Calculated properties

Task: estimate the r²SCAN result for Li₂CaSiS₄ (space group I-42m, tetragonal).
Answer: volume 19 Å^3/atom

Q: What does r2SCAN+rVV10 give for Rb2TlAlCl6 (space group P21/c)?
A: The volume is 29 Å^3/atom.